Simulation summary

## orthorhombic Bi2Se2Te(100) slab in Immm, 10.6 Å film
HISS+SOC results
E_vac − E_CBM: 5.04 eV

## GeAs2Te4 in R-3m
TASK results
m_e*: 0.06 mₑ

## CoRe2O8 in P-3m1
PBEsol+DMFT results
largest local d moment surviving at long times in the paramagnet: 2.778 μB
largest instantaneous d-electron local moment: 2.833 μB

## monoclinic Si6CSn2Ge3 in C2
r2SCAN meta-GGA results
formation energy: 0.19 eV/atom

## orthorhombic Ga3AlP2Sb2 in Amm2, neutral vacancy on the Ga sublattice (site 1 of 2), 32-atom cell, from the pure elements
r2SCAN meta-GGA results
defect formation enthalpy ΔH_f: 2.60 eV

## D0c Pt3Al, substitutional Ni impurity at the Al site, 1 in 8
DFT (PBEsol) results
length of lattice vector a: 5.474 Å
c: 7.731 Å
mean dopant-site bond length (CN = 12): 2.729 Å
atomic volume change ΔΩ/Ω_0: -0.548 %

## InAlAsSb in P-4m2, neutral Sb-on-Al antisite, 32-atom cell, from the pure elements
r2SCAN+D4 results
remark: doubtful: it includes the strain energy of another functional's geometry
defect formation enthalpy ΔH_f: 2.07 eV

## tetragonal MgNi3 in P-4m2, substitutional Pd impurity at the Ni site (12-fold site), 5.56% Pd
SCAN+rVV10 results
electronic DOS in a window of about ±0.4 eV centered on the Fermi energy: 1.072 states/eV per atom